Computed values

| Compound | Space group | Method | Result |
|---|---|---|---|
| MgZn2Si3N6 | Cm | PBE+D3(BJ) | average nearest-neighbor distance around Zn (CN = 4) 1.986 angstrom; average nearest-neighbor distance around Mg (CN = 4) 1.987 angstrom |
| Zn2Cd2S2SeTe | Pm | r²SCAN | average nearest-neighbor distance around Zn (CN = 4) 2.465 angstrom |
| Cd2Mg5Zn3Te10 | Pm | GGA-PBEsol | average nearest-neighbor distance around Zn (CN = 4) 2.662 angstrom; average nearest-neighbor distance around Mg (CN = 4) 2.782 angstrom |
| Zn2Cd2S3Se | Cm | GGA-PBEsol | average nearest-neighbor distance around Zn (CN = 4) 2.371 angstrom; average nearest-neighbor distance around Cd (CN = 4) 2.542 angstrom |
| Zn3CdSe2STe | Pmm2 | r²SCAN | average nearest-neighbor distance around Zn (CN = 4) 2.499 angstrom |
| Cs2ZnCl4 | P2_1/m | GGA-PBEsol | average nearest-neighbor distance around Zn (CN = 4) 2.261 angstrom |
| Hg2MgZn2S2Te3 | Pm | GGA-PBEsol | average nearest-neighbor distance around Zn (CN = 4) 2.595 angstrom; average nearest-neighbor distance around Mg (CN = 4) 2.683 angstrom |
| Cd4MgZn3Se3Te5 | Pm | r²SCAN | average nearest-neighbor distance around Zn (CN = 4) 2.601 angstrom; average nearest-neighbor distance around Mg (CN = 4) 2.674 angstrom |